DFT results

r²SCAN ΔSCF on r²SCAN+rVV10 geometries run on hydroxylated α-Al2O3(0001), with 15.3 bridging OH per nm², Cl atom (in Cl2P; bonded to P; accepting an H bond from O; one of 2 alike) of reacted PCl3 (split into Cl2P (on O) and HCl (with H from the slab, with no bond to the surface)), coverage 0.73 per nm² (remark: not checked against measurements; other products may be lower) finished: EB(Cl 2p3/2) − EB(Cl 2p3/2, Cl bonded to P in PCl3 gas) = -2.81 eV, Cl 2p3/2 XPS shift due to initial-state effects, relative to P-bound Cl in PCl3 vapor = -1.71 eV, Cl 2p3/2 core-level shift minus its initial-state part, relative to Cl bonded to P in gas-phase PCl3 = -1.10 eV
r²SCAN ΔSCF on r²SCAN+rVV10 geometries run on bare W(110), Cl atom (bonded to 3 W of the surface; one of 2 alike) of the adsorbed product of the step MoO2Cl* → MoO2* + Cl* (earlier: MoO2Cl2 dissociates at its bond to Cl), coverage 0.88 per nm² (remark: not checked against measurements; the product may have lower forms) finished: Cl 2p3/2 binding energy shift relative to Cl bonded to Mo in gas-phase MoO2Cl2 (work function of the adsorbate-free surface added) = -2.00 eV, Cl 2p3/2 CLS in the initial-state approximation, relative to Cl bonded to Mo in gas-phase MoO2Cl2, after addition of the adsorbate-free slab's work function = 0.86 eV, final-state contribution to the Cl 2p3/2 core-level shift relative to Cl bonded to Mo in gas-phase MoO2Cl2, with the work function of the adsorbate-free surface added = -2.86 eV
r²SCAN ΔSCF on r²SCAN+rVV10 geometries run on hydroxylated (-111) face of monoclinic-phase HfO2 bearing 2.3 terminal and 2.3 bridging OH groups per square nanometer, Cl atom (bonded to Hf of the surface; accepting an H bond from O) of reacted SiH3Cl (split into SiH3 (on Hf and O) and Cl (on Hf)), adsorbed at a surface density of 0.76 × 10¹⁴ per cm² (remark: not checked against measurements; other products may be lower) finished: EB(Cl 2p3/2) − EB(Cl 2p3/2, Cl bonded to Si in SiH3Cl gas) = -3.47 eV, Cl 2p3/2 XPS shift due to initial-state effects, relative to Si-bound Cl in SiH3Cl vapor = -1.75 eV, Cl 2p3/2 core-level shift minus its initial-state part, relative to Cl bonded to Si in gas-phase SiH3Cl = -1.72 eV
PBEsol ΔSCF on r²SCAN+rVV10 geometries run on β-Si3N4 (0001) with surface densities of 6.0 nm⁻² for NH2 and 6.0 nm⁻² for NH, Cl atom (in ClH3NSi; bonded to Si) of the adsorbed product of the step N-SiHCl2* + NH3 → N-SiHCl(NH2)* + HCl (earlier: SiHCl3 binds at N-H and loses Cl as HCl), adsorbed at a surface density of 0.67 × 10¹⁴ per cm² (remark: not checked against measurements; the product may have lower forms) finished: EB(Cl 2p3/2) − EB(Cl 2p3/2, Cl bonded to Si in SiHCl3 gas) = -2.60 eV
HSE06 ΔSCF on r²SCAN+rVV10 geometries run on α-quartz SiO2(0001) with 9.7 geminal silanols per nm², Cl atom (bonded to Mo; one of 4 alike) of intact adsorbed MoOCl4, coverage 0.70 per nm² (remark: not checked against measurements) finished: EB(Cl 2p3/2) − EB(Cl 2p3/2, Cl bonded to Mo in MoOCl4 gas) = -0.87 eV
PBEsol ΔSCF on r²SCAN+rVV10 geometries run on Ir(111), with a quarter layer of O in fcc hollows (2×2), Cl atom (bonded to Zr, and to Ir of the surface; one of 2 alike) of intact adsorbed ZrCl4, coverage 0.98 per nm² (remark: not checked against measurements) finished: Cl 2p3/2 binding energy shift relative to Cl bonded to Zr in gas-phase ZrCl4 (work function of the adsorbate-free surface added) = -1.95 eV
RPBE ΔSCF on r²SCAN+rVV10 geometries run on O-precovered Ru(0001) (0.25 ML, hcp sites, 2×2), Cl atom (in Cl2Ge; bonded to Ge) of reacted GeCl4 (split into Cl2Ge (on O and Ru) and 2 × Cl (on Ru)), adsorbed at a surface density of 0.99 × 10¹⁴ per cm² (remark: not checked against measurements; other products may be lower) finished: Cl 2p3/2 binding energy shift relative to Cl bonded to Ge in gas-phase GeCl4 (work function of the adsorbate-free surface added) = -2.87 eV
RPBE ΔSCF on r²SCAN+rVV10 geometries run on clean Co(0001), Cl atom (in Cl2Si; bonded to Si) of reacted SiHCl3 (split into Cl2Si (on Co), H (on Co) and Cl (on Co)), adsorbed at a surface density of 1.19 × 10¹⁴ per cm² (remark: not checked against measurements; other products may be lower) finished: Cl 2p3/2 binding energy shift relative to Cl bonded to Si in gas-phase SiHCl3 (work function of the adsorbate-free surface added) = -2.80 eV